Calculated properties

orthorhombic Cu3Ge / r2SCAN / average on-site IFC (Cu): 85 N/m / average on-site IFC (Ge): 111 N/m
monoclinic Cr2P4O13 in P21/c / r²SCAN+U / average on-site IFC (Cr): 379 N/m / average on-site IFC (P): 1025 N/m / average on-site IFC (O): 400 N/m
rhombohedral Cd2P2Se6 in R-3 / r²SCAN+rVV10 / average on-site IFC (Cd): 60 N/m / average on-site IFC (P): 287 N/m / average on-site IFC (Se): 121 N/m
orthorhombic Na2Ge2S5 in Cmcm / r2SCAN / average on-site IFC (Na): 18 N/m / average on-site IFC (Ge): 277 N/m / average on-site IFC (S): 137 N/m
triclinic YBO3 in P-1 / r2SCAN / average on-site IFC (Y): 229 N/m / average on-site IFC (B): 629 N/m / average on-site IFC (O): 322 N/m
hexagonal LaGa2 in P6/mmm / r2SCAN / average on-site IFC (La): 82 N/m / average on-site IFC (Ga): 103 N/m
In5As3Se3 in Pmm2 / r²SCAN+rVV10 / average on-site IFC (In): 136 N/m / average on-site IFC (As): 159 N/m / average on-site IFC (Se): 105 N/m
monoclinic Ba2Cu2O3 in C2/m / r2SCAN / average on-site IFC (Ba): 96 N/m / average on-site IFC (Cu): 208 N/m / average on-site IFC (O): 167 N/m
NdOCl in P4/nmm / r2SCAN / average on-site IFC (Nd): 204 N/m / average on-site IFC (O): 173 N/m / average on-site IFC (Cl): 59 N/m
double perovskite Ca2CrTaO6 / r²SCAN+U / average on-site IFC (Ca): 121 N/m / average on-site IFC (Cr): 356 N/m / average on-site IFC (Ta): 518 N/m / average on-site IFC (O): 213 N/m
Ag3BO3 in R-3c / r2SCAN / average on-site IFC (Ag): 111 N/m / average on-site IFC (B): 574 N/m / average on-site IFC (O): 306 N/m
orthorhombic Co3Ga2Ge in Cmmm / r2SCAN / average on-site IFC (Co): 118 N/m / average on-site IFC (Ga): 150 N/m / average on-site IFC (Ge): 166 N/m